CrB-type ScSi [Cmcm, orthorhombic] by RPBE (remark: not checked against measurements) -> ballistic-limit conductance per cross-sectional area, current crossing the (001) plane 0.806 ×10¹⁵ S/m², ballistic-limit conductance per cross-sectional area, current crossing the (100) plane 0.248 ×10¹⁵ S/m², ballistic-limit conductance per cross-sectional area, current crossing the (010) plane 0.316 ×10¹⁵ S/m², ballistic-limit conductance per cross-sectional area, current crossing the (110) plane 0.266 ×10¹⁵ S/m², ballistic-limit conductance per cross-sectional area, current crossing the (101) plane 0.619 ×10¹⁵ S/m², ballistic-limit conductance per cross-sectional area, current crossing the (011) plane 0.760 ×10¹⁵ S/m²